{"compound": "InGaZnO4 quenched into the amorphous state at 3 K ps⁻¹", "system": "14 O atoms (those within 4 Å of the defect) at an O vacancy holding two H (charge 0; as two H on metals; the missing O was bonded to 3 In and 1 Zn; nearest metals Zn at 1.9 Å, In at 2.2 Å, In at 2.2 Å, In at 2.3 Å and Ga at 3.1 Å)", "method": "r2SCAN meta-GGA", "remark": "not checked against measurements; a learned potential made the glass", "mean O 1s ΔBE (initial state, same atoms, defective minus defect-free) [eV]": 0.15}